| formula | system | method | remark | result |
|---|---|---|---|---|
| decomposition of adsorbed HCHO to adsorbed HCO and adsorbed H on the nitrogen-terminated (10-11) face of ε-TaN | - | RPBE//rev-vdW-DF2 | - | activation barrier from the adsorbed reactant 0.71 eV; energy of the transition state relative to the gas-phase reactant -1.68 eV |
| reaction Ni(acac)2* → Ni(CH3C(O)CHC(CH2)O)(acac)* + H* on Ni/Si-terminated NiSi(111) precovered with 5.2 Cl per nm² | 1.54 nm² cell, acac: acetylacetonate | RPBE//rev-vdW-DF2 | the layer rearranges into a higher form than its reference, and a lower one may exist; the search may have missed a lower arrangement of the layer; the reactant is unbound in this method, so this means little | activation barrier from the adsorbed reactant 1.44 eV |
| the reaction Sc(cyclo[C(CH2)CHCHCHCH])* → Sc* + cyclo[C(CH2)CHCHCHCH]* on Sc/Si-terminated ScSi(010) (axes c < a < b) | - | rev-vdW-DF2 | this method missed its lab check | activation barrier from the adsorbed reactant 1.56 eV |
| the reaction Al(C2H5)2(EtCp)* → Al(C2H5)(EtCp)* + C2H5* on Al-terminated Ni2Al3(10-11) | - | optB88-vdW//rev-vdW-DF2 | the same calculation in rev-vdW-DF2 missed its lab check; an adsorbate's ring lies on the surface, and has nearly left its metal | activation barrier from the adsorbed reactant 0.76 eV |
| dissociation of adsorbed SiHCl3 into adsorbed SiCl3 and adsorbed H on Ni-terminated δ-Ni2Si(100), axes ordered b < a < c, at a CO precoverage of 5.7 nm⁻² | surface cell area 1.05 nm² | optB88-vdW//rev-vdW-DF2 | the same calculation in rev-vdW-DF2 missed its lab check on clean surfaces' barriers; the layer rearranges into a higher form than its reference, and a lower one may exist; it may split as it lands | activation barrier from the adsorbed reactant 0.15 eV |
| surface reaction N2H4(ads) → 2 NH2(ads) on Mo(321) with CH2CHCH2 preadsorbed at a coverage of 2.7 nm⁻² | surface cell area 1.11 nm² | rev-vdW-DF2 | this method missed its lab check on clean surfaces' barriers; the layer rearranges into a higher form than its reference, and a lower one may exist | activation barrier from the adsorbed reactant 0.11 eV |
| the reaction Rh(acac)(CO)2* → Rh(CO)2* + acac* on Rh(211) precovered with 7.9 NH per nm² | 1.78 nm² cell, acac: acetylacetonate | rev-vdW-DF2 | this method missed its lab check on clean surfaces' barriers; DFT didn't follow the whole path | activation barrier from the adsorbed reactant 1.26 eV; energy of the transition state relative to the gas-phase reactant -0.58 eV |
| the reaction AlH(dmap)* → Al(dmap)* + H* on Al-terminated NiAl(100) | dmap: 1-dimethylamino-2-propoxide | RPBE//rev-vdW-DF2 | - | activation barrier from the adsorbed reactant 0.33 eV |
| *CH3CH2OH → *CH2CH2OH + *H on CO*-precovered Ir(111), 7.8 CO* nm⁻² | surface cell area 1.03 nm² | rev-vdW-DF2 | this method missed its lab check on clean surfaces' barriers; the layer rearranges into a higher form than its reference, and a lower one may exist; the barrier may be too high, as the path starts above the reactants' lowest state | activation barrier from the adsorbed reactant 1.19 eV; reverse activation barrier from the separately adsorbed products 0.82 eV |
| the reaction MoOCl4* → MoOCl3* + Cl* on Si-terminated Mo3Si(110) precovered with 17.7 Mo per nm² | 1.35 nm² cell | optB88-vdW//rev-vdW-DF2 | the same calculation in rev-vdW-DF2 missed its lab check on clean surfaces' barriers; an adsorbed state may be short-lived; it may split as it lands | activation barrier from the adsorbed reactant 0.26 eV |
| reaction Al(CH3CH(CH2)CH3)2(acac)* → Al(CH3CH(CH2)CH3)(acac)* + CH3CH(CH2)CH3* on Al/Cu-terminated η2-CuAl(001) (axes b < c < a) | acac: acetylacetonate | rev-vdW-DF2 | this method missed its lab check | activation barrier from the adsorbed reactant 0.43 eV; energy of the transition state relative to the gas-phase reactant -2.00 eV |
| Cl loss from SiH3Cl* to give SiH3* and Cl* on the Si-terminated (10-12) facet of NbSi2 already carrying 16.3 F adatoms per nm² | surface cell area 1.53 nm² | r²SCAN+rVV10//rev-vdW-DF2 | the same calculation in rev-vdW-DF2 missed its lab check on clean surfaces' barriers; the surface itself rearranges; an adsorbed state may be short-lived; it may split as it lands; the layer has a lower arrangement that the search missed; the barrier may be too high, as the path starts above the reactants' lowest state; the saddle has no imaginary mode on a rigid slab; the layer rearranges into a higher form than its reference, and a lower one may exist; may include a further rebuilding of the surface | activation barrier from the adsorbed reactant 3.47 eV |